DFT results

Calculations on a surface Ni atom (bonded to H, 6 Al and 4 Ni, and to Si of the adsorbate; level with the adsorbate-free surface's top heavy atom; one of 2 alike) beside intact adsorbed SiH3(NMe2) on bare, unpassivated (110) NiAl (surface coverage 1.08 nm⁻²) with RPBE ΔSCF on r2SCAN+rVV10 geometries (remark: its lab check passed, but had no case like this) yield a Ni 2p3/2 binding energy (referenced to the Fermi level, calibrated to one measured line) of 853.36 eV and a Ni 2p3/2 CLS relative to the substrate component of 0.49 eV. Calculations on a surface Ni atom (bonded to 4 Si, and to Cl of the adsorbate; 0.2 Å above the adsorbate-free surface's top heavy atom) beside intact adsorbed SiMe3Cl on bare NiSi(010), in the setting Pnma, whose b is the shortest axis (coverage 0.89 per nm²) with r2SCAN ΔSCF on r2SCAN+rVV10 geometries (remark: its lab check passed, but had no case like this; the thin slab distorts; the surface is metastable, as it has a lower form; its calibration, in a metal, may not carry over; at best metastable, as a reacted form is lower) yield a Ni 2p3/2 binding energy (referenced to the Fermi level, calibrated to one measured line) of 852.85 eV.